Calculated properties

1. LaCl₃ bulk phase (P63/m), etch reaction LaCl3(s) + 2 HNMe2(g) → LaCl(NMe2)2(g) + 2 HCl(g): rev-vdW-DF2//r2SCAN+rVV10 (remark: only r2SCAN+rVV10 has a lab check's verdict) overall ΔE per removed atom 5.74 eV
2. GaF₃(011̄2), fivefold site, reaction Ga* + 3 F* + CO(g) → Ga vacancy + GaF3(CO)(g) at a top Ga atom (originally bonded to 5 F), 2.01 nm^2 surface supercell: RPBE//r2SCAN+rVV10 (remark: not checked against measurements) overall ΔE per removed atom 1.94 eV
3. fluorinated rutile SnO₂(110) (9.3 F/nm²), reaction Sn* + 4 F* + DME(g) → Sn vacancy + SnF4(DME)(g) (DME = 1,2-dimethoxyethane) at a top Sn atom (originally bonded to 5 O and 1 F), 1.29 nm^2 surface supercell: RPBE//r2SCAN+rVV10 (remark: not checked against measurements; sensitive to the slab's thickness) overall ΔE per removed atom 2.07 eV
4. fluorinated monoclinic ZrO2(-111), with 18.0 F per nm², reaction Zr* + 4 F* + 4 SiBr4(g) → Zr vacancy + ZrBr4(g) + 4 SiFBr3(g) at a top Zr atom (originally bonded to 6 F; already out on the surface, 6.4 Å from its lattice site), in a rebuilt form of the surface, 1.33 nm² cell: HSE06-D3(BJ)//r2SCAN+rVV10 (remark: r2SCAN+rVV10 missed its lab check on which materials etch; the surface has many rebuilt forms, and lower ones may exist; the surface is metastable, as it has a lower form) overall ΔE per removed atom 1.25 eV
5. alpha-AlF₃ (011̄2), 6-fold coordinated site, reaction Al* + 3 F* + 3 H(Me2amd)(g) → Al vacancy + Al(Me2amd)3(g) + 3 HF(g) (Me2amd = N,N'-dimethylacetamidinate) at a top Al atom (originally bonded to 6 F), 1.92 nm^2 surface supercell: RPBE//r2SCAN+rVV10 (remark: r2SCAN+rVV10 missed its lab check on which materials etch) overall ΔE per removed atom 4.87 eV
6. ZnF₂(110) surface, reaction Zn* + 2 F* + 2 iPrOH(g) → Zn vacancy + Zn(OiPr)2(g) + 2 HF(g) at a top Zn atom (originally bonded to 5 F), 1.65 nm^2 surface supercell: ωB97M-V//r2SCAN+rVV10 (remark: r2SCAN+rVV10 missed its lab check on which materials etch) overall ΔE per removed atom 4.53 eV
7. InF₃(011̄2) surface, reaction In* + 3 F* + 3 Hacnac(g) → In vacancy + In(acnac)3(g) + 3 HF(g) (acnac = 4-iminopent-2-en-2-olate) at a top In atom (originally bonded to 6 F), 1.17 nm^2 surface supercell: ωB97M-V//r2SCAN+rVV10 (remark: r2SCAN+rVV10 missed its lab check on which materials etch) overall ΔE per removed atom 3.59 eV
8. MnCl₂ bulk phase (R-3m), etch reaction MnCl2(s) + 2 PEt3(g) → MnCl2(PEt3)2(g): HSE06-D3(BJ)//r2SCAN+rVV10 (remark: only r2SCAN+rVV10 has a lab check's verdict) overall ΔE per removed atom -0.11 eV